Crystal  Space group  Case  Theory  Result
O9 Y1 Zr4  P1, No. 1  pressurized to 10 GPa  r2SCAN  density of states within about 0.4 eV of the Fermi level 0.272 states/eV per atom
Nb2WMo9  Immm  -  PBEsol  density of states within about 0.4 eV of the Fermi level 0.564 states/eV per atom; shear modulus (Hill average) 123.2 GPa; Young's modulus (Hill average) 320.6 GPa; highest zone-centre vibration of the computed cell 267.7 cm⁻¹; Poisson's ratio (Hill average) 0.301; longitudinal speed of sound in a polycrystal 6.304 km/s
Cr1 Hf2 In1  Cmmm, No. 65  -  LDA  density of states within about 0.4 eV of the Fermi level 0.749 states/eV per atom
Co1 Ir1 La1 Ti2  Cmcm, No. 63  -  PBEsol  density of states within about 0.4 eV of the Fermi level 0.872 states/eV per atom; shear modulus (Hill average) 32.81 GPa; Young's modulus (Hill average) 90.88 GPa; highest zone-centre vibration of the computed cell 318.6 cm⁻¹; energy of mixing from LaTi2Ir2 and LaTi2Co2 in the I4/mmm structure -9.878 meV/atom; Poisson's ratio (Hill average) 0.385
Mo1 Nb2 Ru9  P-3m1, No. 164  -  PBEsol  density of states within about 0.4 eV of the Fermi level 1.042 states/eV per atom; shear modulus (Hill average) 153.4 GPa; Young's modulus (Hill average) 394.2 GPa; highest zone-centre vibration of the computed cell 227.0 cm⁻¹; energy of mixing from NbRu3 and MoRu3 in the Pm-3m structure -1.471 meV/atom; Poisson's ratio (Hill average) 0.285
Mg1 Sb2 Zn2  C2/m, No. 12  -  PBEsol  density of states within about 0.4 eV of the Fermi level 0.190 states/eV per atom
B2 C1 Rh2 Y1  Fmmm, No. 69  -  r2SCAN  density of states within about 0.4 eV of the Fermi level 0.338 states/eV per atom
tin ditelluride  P-3m1, No. 164  -  rVV10  density of states within about 0.4 eV of the Fermi level 0.640 states/eV per atom; highest zone-centre vibration of the computed cell 128.3 cm⁻¹
MnP-type platinum monogermanide  -  -  HSE06  density of states within about 0.4 eV of the Fermi level 0.219 states/eV per atom; highest zone-centre vibration of the computed cell 258.3 cm⁻¹
C1 Mg1 Sn1 Ti2  P4/mmm, No. 123  -  BEEF-vdW  density of states within about 0.4 eV of the Fermi level 0.770 states/eV per atom
VWMo2Si8  Pmmm  -  r²SCAN+SOC  density of states within about 0.4 eV of the Fermi level 0.242 states/eV per atom
Hg1 P1 Sb1  P3m1, No. 156  -  rVV10  density of states within about 0.4 eV of the Fermi level 0.215 states/eV per atom; highest zone-centre vibration of the computed cell 316.7 cm⁻¹
Ge2 Hf1 Ti3  Fmm2, No. 42  -  r2SCAN  density of states within about 0.4 eV of the Fermi level 0.541 states/eV per atom; highest zone-centre vibration of the computed cell 319.2 cm⁻¹; energy of mixing from Hf2Ge and Ti2Ge in the I4/mcm structure 22.39 meV/atom
Au6 Co1 Fe2 Zr3  C2/m, No. 12  -  r2SCAN  density of states within about 0.4 eV of the Fermi level 0.597 states/eV per atom; shear modulus (Hill average) 44.38 GPa; Young's modulus (Hill average) 122.8 GPa; Poisson's ratio (Hill average) 0.383; longitudinal speed of sound in a polycrystal 4.128 km/s; transverse speed of sound in a polycrystal 1.797 km/s
Hf1 Te4 Ti1  Imm2, No. 44  -  PBEsol  density of states within about 0.4 eV of the Fermi level 0.617 states/eV per atom; shear modulus (Hill average) 26.73 GPa; Young's modulus (Hill average) 64.80 GPa; highest zone-centre vibration of the computed cell 205.0 cm⁻¹; Poisson's ratio (Hill average) 0.212; longitudinal speed of sound in a polycrystal 3.164 km/s
Ir5Ni  P4/mmm  -  PBEsol  density of states within about 0.4 eV of the Fermi level 1.090 states/eV per atom
Mn2As7P  P1  -  PBEsol  density of states within about 0.4 eV of the Fermi level 0.338 states/eV per atom; highest zone-centre vibration of the computed cell 387.9 cm⁻¹; energy of mixing from MnP4 and MnAs4 in the P-1 structure 13.44 meV/atom
As1 Nb1 P1 Ta1  Imm2, No. 44  -  AM05  density of states within about 0.4 eV of the Fermi level 0.222 states/eV per atom
Al1 N1 Y3  Pm-3m, No. 221  -  PBEsol  density of states within about 0.4 eV of the Fermi level 0.378 states/eV per atom; shear modulus (Hill average) 71.65 GPa; Young's modulus (Hill average) 171.9 GPa; elastic constant C11 200.8 GPa; elastic constant C12 42.71 GPa; elastic constant C44 67.10 GPa
S3 Se3 V1 Zr2  P1, No. 1  -  BEEF-vdW  density of states within about 0.4 eV of the Fermi level 0.418 states/eV per atom; spin polarisation near the Fermi level 82.82 %; largest spin moment on one atom 1.195 μB; energy of mixing from VZr2S6 and VZr2Se6 in the P-31m structure -1.396 meV/atom
Mo1 O8 W1 Y2  C2, No. 5  -  PBEsol  density of states within about 0.4 eV of the Fermi level 0.357 states/eV per atom; highest zone-centre vibration of the computed cell 795.5 cm⁻¹
Fe1 Pb2  Fmmm, No. 69  -  PBEsol  density of states within about 0.4 eV of the Fermi level 0.790 states/eV per atom; shear modulus (Hill average) 39.42 GPa; Young's modulus (Hill average) 99.22 GPa; highest zone-centre vibration of the computed cell 171.9 cm⁻¹; largest spin moment on one atom 2.367 μB; Poisson's ratio (Hill average) 0.258
Al4 B2 N5 P1  P3m1, No. 156  -  PBEsol  density of states within about 0.4 eV of the Fermi level 0.074 states/eV per atom
Al1 Ga2 N2 Sb1  Cm, No. 8  -  HSE06  density of states within about 0.4 eV of the Fermi level 0.155 states/eV per atom